The Li–vacancy complex (Li_Zn–V_Zn) in wurtzite zinc oxide (P63mc) (charge -1, spin 1, about C1 symmetry, nucleus: Zn with 4 O at 1.95 to 1.97 Å, 1.97 Å from the atom with the most spin, the higher in isotropic coupling's size of 2 such) was studied in r²SCAN on HSE06 geometries (remark: the isotropic part lacks core polarization), where its a_iso(⁶⁷Zn) equals -11.9 MHz and its axial component (A∥ − A_iso)/2 of the ⁶⁷Zn hyperfine tensor equals -1.20 MHz.

Bi on Si's site next to Zn on Si's site in diamond cubic Si (Fd-3m) (charge 0, spin 1/2, about Cs symmetry, nucleus: Zn with 3 Si at 2.33 to 2.44 Å and 1 Bi at 2.66 Å, part of the defect, 2.44 Å from the atom with the most spin) was studied in HSE06 hybrid DFT (remark: probably depends on the cell's size; the isotropic part lacks core polarization), where its a_iso(⁶⁷Zn) equals -21.6 MHz and its axial component (A∥ − A_iso)/2 of the ⁶⁷Zn hyperfine tensor equals 10.5 MHz.

The S–Zn complex (S_O–Zn_Ga) in beta-gallium oxide (C2/m) (charge 0, spin 1/2, on the Ga site with 4 O at a mean 1.84 Å and the O site with 3 Ga at a mean 1.91 Å, about Cs symmetry, nucleus: Zn with 3 O at 1.87 to 1.89 Å and 1 S at 2.31 Å, part of the defect, 2.31 Å from the atom with the most spin) was studied in r²SCAN on HSE06 geometries (remark: this charge is never the stable one; the isotropic part lacks core polarization), where its a_iso(⁶⁷Zn) equals -18.2 MHz and its axial component (A∥ − A_iso)/2 of the ⁶⁷Zn hyperfine tensor equals 3.58 MHz.

Within PBEsol on HSE06 geometries, the Ge–Zn complex (Ge_Al–Zn_Al) in wurtzite aluminum nitride (charge +1, spin 1/2, about C1 symmetry, nucleus: Zn with 4 N at 1.95 to 2.22 Å, part of the defect, 2.22 Å from the atom with the most spin) (remark: the isotropic part lacks core polarization) is found to have an a_iso(⁶⁷Zn) of -15.6 MHz and an axial component (A∥ − A_iso)/2 of the ⁶⁷Zn hyperfine tensor of 7.89 MHz.